Within r2SCAN+rVV10, trigonal Ag2MoBr6 (P-31c, No. 163) is found to have an enthalpy of formation of -0.54 eV/atom.
Within r2SCAN meta-GGA, orthorhombic MoMnAs2 (Pmn21, No. 31) is found to have an enthalpy of formation of -0.34 eV/atom.
The (100) surface of Bi2GeO5 (Cmc21) was studied in r2SCAN meta-GGA, where its adsorption energy of intact H2 (r²SCAN) equals -0.09 eV.
In experiments on Ga0.5In0.5Sb (alloy, F-43m), the band gap is 0.43 eV. CuAu-ordered InGaSb2 was studied in QSGW, where its minimum direct band gap (QSGW) equals 0.51 eV.
the chalcopyrite ZnSnSb2 (116) surface was studied in r2SCAN+rVV10, where its γ_surf equals 0.67 J m-2.
tetragonal CuGa2AsSe2 (I-4m2, No. 119) was studied in r2SCAN meta-GGA, where its magnetic moment equals 0.00 Bohr magnetons per atom.
Within r2SCAN+rVV10, N in an interstitial position in monoclinic Na2CdGe2Se6 (Cc, No. 9) (remark: with the framework broken) is found to have a N–host binding energy for a single guest atom of -2.06 eV.
Ba3La4O9 (R3) was studied in DD-RSH-CAM with spin-orbit coupling, where its computed excess of the smallest direct bandgap over the fundamental bandgap at the DD-RSH-CAM level equals 0.00 eV.